formula	space group	functional	result
Ag₂B₄O₇	P1̄	DFT (r2SCAN)	effective mass of holes at 27° to the a-axis 23 m₀
Na₃MoO₄F	Pnma	DFT (r2SCAN)	bulk modulus 39 GPa
Mg4NiO4(OH)2	P-3m1	r²SCAN+U+rVV10	electron effective mass in the ab plane 2.7 m₀
Ac₅Pd₂O₁₂	C2/m	DFT (r2SCAN)	magnetic polarization J 0.037 T; spin polarisation P(EF) -81 %
KAc2NpO6(O2)	P2/m	r²SCAN shifted to the HSE06 gap	calculated E_onset − Eg 0.66 eV; direct absorption onset at α = 10 μm⁻¹ 3.33 eV; absorption coefficient at 589 nm from direct transitions 0.00 per μm; ideal solar cell efficiency η (thickness L = 0.5 μm, direct absorption) 4.1 %
Tb(OH)₂Cl	P2₁/m	DFT (r2SCAN)	effective mass of holes at 5° to the a-axis 0.83 m₀; hole effective mass along the b axis 3.4 m₀; hole effective mass at 5° from the normal to the ab plane 3.9 m₀
Rb2TiAt6	Fm-3m	r²SCAN+rVV10	volume 43 Å3/atom
Sr₂Ir₄Ge₃Sb	P4̄m2	DFT (r2SCAN)	DOS(EF) 0.45 per eV per atom
HfZrBiSb	P3̄m1	r²SCAN+rVV10	absorption cross section per unit volume of a small sphere in water from 400 to 700 nm 13 μm²/μm³; absorption cross section per unit volume of a small sphere in water from 700 to 1350 nm 5.5 μm²/μm³
Y₃Zr₃NiTe₂	P6̄2m	DFT (r2SCAN)	real relative permittivity (n² − k²) at 633 nm 2.5; imaginary dielectric function ε2(633 nm) 18
KAg₇Br₁₂	Im3̄	r²SCAN+rVV10	Ag–Br nearest-neighbor distance 2.66 Å; K–Br nearest-neighbor distance 3.67 Å
La₆MgGa	I4/mmm	DFT (r2SCAN)	Bader partial charge averaged over La sites 0.35 e; Bader partial charge averaged over Mg sites -0.43 e; Bader partial charge averaged over Ga sites -1.67 e